Calculated properties

Task: estimate the PET-OMAD-S (machine-learned potential) result for a neutral V_Na center in Na₂H (P3̄m1) (supercell size: 27 atoms, chemical potential limit: H-rich).
Answer: defect formation energy 0.17 eV

Q: What does DFT-PBEsol give for a neutral V_Ga center (site 4 of 4) in AlGa₄As₅ (Cm) (30-atom supercell, elemental reference states) (remark: doubtful: it includes the strain energy of another functional's geometry)?
A: The defect formation energy is 3.68 eV.

Q: What does SevenNet-l3i5 (machine-learned potential) give for a neutral P vacancy (next to 2 B) in B3AlP4 (P-4m2) (32-atom cell, from the pure elements)?
A: The defect formation energy is 2.80 eV.

Q: What does DFT (LDA) give for a neutral V_Cs center in elpasolite YNaCs₂F₆ (30-atom supercell, elemental reference states) (remark: doubtful: it includes the strain energy of another functional's geometry)?
A: The defect formation energy is 7.55 eV.

Q: What does PBEsol+D3(BJ) give for a neutral Mg_Zn center (site 2 of 3) in ZnMgO₂ (C2) (36-atom supercell, elemental reference states) (remark: doubtful: it includes the strain energy of another functional's geometry)?
A: The defect formation energy is -2.36 eV.

Q: What does DFT (LDA) give for a neutral Cdᵢ center in MgCd₃S₂Se₂ (Cmm2) (32-atom supercell, elemental reference states) (remark: doubtful: it includes the strain energy of another functional's geometry)?
A: The defect formation energy is 2.13 eV.

Task: estimate the DFT-PBE result for a neutral As-on-Al antisite in GaAl2As3 (C2/m) (30-atom cell, from the pure elements) (remark: doubtful: it includes the strain energy of another functional's geometry).
Answer: defect formation energy 0.79 eV

Task: estimate the DFT-r2SCAN result for a neutral V_Au center in L12 AuPd₃ (supercell size: 32 atoms, chemical potential limit: Au-rich).
Answer: defect formation energy 1.61 eV

Q: What does DFT-PBEsol give for a neutral V_Sn center (site 1 of 2) in SnSiO₄ (P2) (36-atom supercell, elemental reference states)?
A: The defect formation energy is 8.32 eV.

Task: estimate the MACE-MPA-0 (machine-learned potential) result for a neutral Zn-on-Mg antisite in MgZn3O4 (Pmm2) (32-atom cell, from the pure elements).
Answer: defect formation energy 2.38 eV

Q: What does DFT-r2SCAN give for a neutral V_Y center in AlYO₃ (R32) (40-atom supercell, elemental reference states)?
A: The defect formation energy is 11.36 eV.

Q: What does SevenNet-l3i5+D3(BJ) (machine-learned potential) give for a neutral V_O center (6-fold site) in tetragonal TiSrO₃ (I4/mcm) (40-atom supercell, elemental reference states)?
A: The defect formation energy is 5.14 eV.

Q: What does MACE-MPA-0 (machine-learned potential) give for a neutral V_O center (next to 1 Sc and 3 Zn) in InZnScO₄ (R3m) (28-atom supercell, elemental reference states)?
A: The defect formation energy is 5.00 eV.

Q: What does SevenNet-0+D3(BJ) (machine-learned potential) give for a neutral Sn_Se center in CdI2-type SnSe₂ (supercell size: 27 atoms, chemical potential limit: Se-rich)?
A: The defect formation energy is 1.69 eV.

Q: What does PET-OMAD-S (machine-learned potential) give for a neutral V_N center (site 2 of 3) in Ti₅ZrN₆ (P3̄m1) (48-atom supercell, elemental reference states)?
A: The defect formation energy is 2.77 eV.

Task: estimate the DFT-r2SCAN result for a neutral V_Si center in hexagonal MoSi₂ (supercell size: 27 atoms, chemical potential limit: Mo-rich).
Answer: defect formation energy 1.07 eV

Task: estimate the PBE+D3(BJ) result for a neutral V_Na center in monoclinic NaOH (P2₁/m) (24-atom supercell, elemental reference states) (remark: doubtful: it includes the strain energy of another functional's geometry).
Answer: defect formation energy 4.07 eV

Task: estimate the DFT (LDA) result for a neutral Fᵢ center in α-BiB₃O₆ (30-atom supercell, elemental reference states) (remark: doubtful: it includes the strain energy of another functional's geometry).
Answer: defect formation energy -1.03 eV

Q: What does DFT-PBEsol give for a neutral V_Si center in WSi₂ (Immm) ((100) biaxial strain ε = -0.5%, 27-atom cell, Si-rich limit)?
A: The defect formation energy is 2.88 eV.

Task: estimate the DFT-PBEsol result for a neutral V_Zn center (site 2 of 4) in Zn₄MgO₅ (R3m) (30-atom supercell, elemental reference states).
Answer: defect formation energy 5.52 eV

Task: estimate the rev-vdW-DF2 result for a neutral V_Nb center in MoNbSe₄ (P6̄m2) (24-atom supercell, elemental reference states).
Answer: defect formation energy 4.12 eV

Task: estimate the DFT-PBEsol result for a neutral V_N center (next to 3 Ga and 1 In) in Al₂Ga₂InN₅ (Cm) (30-atom supercell, elemental reference states) (remark: doubtful: it relaxed to a cell whose proportions differ from the given one's by over 8%).
Answer: defect formation energy 3.20 eV

Q: What does PBE+D3(BJ) give for a neutral Sb vacancy in AlSb (F-43m) (32-atom cell, Sb-rich)?
A: The defect formation energy is 3.82 eV.

Task: estimate the r²SCAN+D3(BJ) result for a neutral Ge interstitial in Ge3Si (P-1) (32-atom cell, Ge-rich) (remark: doubtful: it includes the strain energy of another functional's geometry).
Answer: defect formation energy 4.49 eV